DFT results

N_O near the SiO2/GaN polar-face interfaces, 0.7 Å into the amorphous SiO2 from interface 1, the Ga face, (0001), of GaN against SiO2, at a site bonded to 2 Ga + 1 Si | r2SCAN (remark: one site in one model; shallow levels aren't counted) | equilibrium charge state with E_F = E_VBM of GaN 1 e | favored charge state under n-type-limit conditions, E_F = E_C of GaN -1 e